Calculations on cyclo[C(C(CH₃)₂)CHCHC(CH₂)CHCH](ads) on Ru(0001) with detailed balance with unit sticking on r2SCAN+rVV10//rev-vdW-DF2 (remark: the same calculation in rev-vdW-DF2 missed its lab check on binding energies) yield a log10 of the desorption rate constant in s⁻¹ at 200 °C of -34.5, a log10 of the desorption rate constant in s⁻¹ at 300 °C of -24.9 and a log10 of the desorption rate constant in s⁻¹ at 400 °C of -18.2.

Calculations on cyclo-CH₂CH₂CH₂CHCH_ads at the Al/Co-terminated CoAl(110) surface with detailed balance with unit sticking on r2SCAN+rVV10//rev-vdW-DF2 (remark: the same calculation in rev-vdW-DF2 missed its lab check on binding energies; the slab's lower magnetic state isn't used) yield a log10 of the desorption rate constant in s⁻¹ at 200 °C of 0.6, a log10 of the desorption rate constant in s⁻¹ at 300 °C of 3.6 and a log10 of the desorption rate constant in s⁻¹ at 400 °C of 5.7.